Compound	Symmetry	Case	Theory	Remark	Result
Ta2NbAsO10	Cm, monoclinic	-	PET-OMat-S (machine-learned potential)	without LO-TO splitting	highest-frequency Γ mode without LO–TO splitting 957 cm⁻¹
IrCr2SbO8	Cmmm, orthorhombic	uniaxial [001] strain of +1.5%	MGGAC	doubtful	electronic density of states near the Fermi level (within about 0.4 eV) 0.182 states/eV per atom; spin polarisation near the Fermi level 90.82 %; largest on-site spin moment 2.699 Bohr magnetons
Hg2BeTe3	I4/mmm, tetragonal	-	OFR2	doubtful: it includes the strain energy of another functional's geometry	heat of formation 0.05 eV per atom
TiPt7	P-6m2, hexagonal	-	MS-B86bl	-	heat of formation -0.42 eV per atom